{"formula": "AsGaN2", "sg": "P3m1", "case": "on the lattice of InGaN2", "xc": "PBEsol", "lowest q = 0 optical phonon frequency ν_opt (minus sign if imaginary) [cm⁻¹]": 90.90}
{"formula": "orthorhombic ScNbMo2Fe2", "sg": "Imm2", "case": "[010] axis strained uniaxially by -1%", "xc": "PBEsol", "lattice parameter a [Å]": 5.042, "b [Å]": 5.106, "cell parameter along the c axis [Å]": 6.907, "density ρ [g/cc]": 8.244, "mean nearest-neighbour distance [Å]": 2.614, "smallest first-neighbour distance of niobium [Å]": 2.877}
{"formula": "tetragonal TiVMnFe", "sg": "P4mm", "case": "at 2.5 GPa", "xc": "WC", "remark": "doubtful: the average over energy may be far from the value at the Fermi level itself, and can even change the other way", "DOS within ~0.2 eV of EF [states/eV per atom]": 0.283}
{"formula": "GeSb2SeTe3", "case": "freestanding sheet, +1% in-plane biaxial strain", "xc": "PBE+D2", "remark": "doubtful", "ionisation energy [eV]": 4.6}
{"formula": "orthorhombic InAl2Sb3", "sg": "Imm2", "xc": "PBEsol+SOC", "calculated energy band gap [eV]": 0.6}
{"formula": "HfZrO4", "sg": "P-4m2", "xc": "MACE-MPA-0 (machine-learned potential)", "lowest q = 0 optical phonon frequency ν_opt (minus sign if imaginary) [cm⁻¹]": 38.72}
{"formula": "monoclinic Y2GaAlAs4", "sg": "Cm", "xc": "PBEsol", "calculated energy band gap [eV]": 0.4}
{"formula": "rhombohedral CrZrCN", "sg": "R3m", "case": "(0001) biaxial strain, ε∥ = -1.5%, ε⊥ = 0", "xc": "PBE", "remark": "not the ground state", "total magnetic moment per atom [μB/atom]": 0.5}
{"formula": "15R-SiC", "sg": "R3m", "case": "-0.75% isotropic strain within the (0001) plane", "xc": "GFN1-xTB (tight binding)", "hole eff. mass (directional harmonic avg.) [m0]": 1.009, "strain energy per atom [meV atom⁻¹]": 1.999, "mean in-plane stress σ∥ (positive = tensile) [GPa]": -3.809, "experiment": "unstrained SiC (4H, P63mc): hole mass 1 m_e (300 K)"}
{"formula": "tetragonal ZrSeN2S", "sg": "I-4m2", "xc": "LDA", "DOS within ~0.2 eV of EF [states/eV per atom]": 0.512}
{"formula": "orthorhombic Na3TaNb2O9", "sg": "Cmmm", "xc": "SevenNet-0 (machine-learned potential)", "remark": "without LO-TO splitting", "highest phonon wavenumber at q = 0 (without LO–TO splitting) [cm⁻¹]": 883}
{"formula": "orthorhombic Sn2BiTaO6", "sg": "Pmm2", "xc": "HSE06@PBE", "calculated energy band gap [eV]": 2.7}
{"formula": "rhombohedral ordered In0.5Ga0.5S", "sg": "R3m", "case": "(0001) biaxial strain, ε∥ = +2%, ε⊥ = 0", "xc": "r2SCAN+D4", "calculated minimum direct band gap [eV]": 1.043}
{"formula": "monoclinic ZrPtS2Se2", "sg": "Pm", "xc": "PBE+D3(BJ)", "cell volume per atom [Å3/atom]": 21}
{"formula": "cubic Ca3ZnO4", "sg": "Pm-3m", "xc": "LDA", "calculated energy band gap [eV]": 1.1}
{"formula": "monoclinic YFe2O4", "sg": "C2", "xc": "PBE+U", "ΔHf [eV atom⁻¹]": -2.5}
{"formula": "monoclinic Au3Cu3Sn2", "sg": "Pm", "xc": "PET-OMat-S (machine-learned potential)", "ΔHf [eV atom⁻¹]": 0.0}
{"formula": "tetragonal CoNiSi4", "sg": "P4/mmm", "case": "+1% isotropic strain within the (001) plane", "xc": "LDA", "DOS within ~0.2 eV of EF [states/eV per atom]": 0.201, "strain energy per atom [meV atom⁻¹]": 1.755, "mean in-plane stress σ∥ (positive = tensile) [GPa]": 2.298}
{"formula": "tetragonal Hf3NbO8", "sg": "P-4m2", "xc": "PBE", "cell volume per atom [Å3/atom]": 11}
{"formula": "BaSrZr2O6", "sg": "Fm-3m", "xc": "PBEsol", "remark": "without LO-TO splitting", "highest phonon wavenumber at q = 0 (without LO–TO splitting) [cm⁻¹]": 824}
{"formula": "monoclinic Au3Ag4In5", "sg": "Cm", "case": "-1.5% isotropic strain within the (010) plane", "xc": "r²SCAN", "longest Au–X distance (X = first-shell neighbor) [Å]": 3.044, "strain perpendicular to the (010) plane [%]": 1.230}
{"formula": "cubic Ru3Rh", "sg": "Pm-3m", "xc": "PBE", "lowest q = 0 optical phonon frequency ν_opt (minus sign if imaginary) [cm⁻¹]": 118.7}
{"formula": "orthorhombic ordered In0.25Al0.75Sb", "sg": "Pmm2", "xc": "PBEsol", "cell volume per atom [Å3/atom]": 29}
{"formula": "monoclinic Y2GaInN4", "sg": "Cm", "xc": "LDA", "remark": "doubtful", "hole eff. mass (directional harmonic avg.) [m0]": 0.546}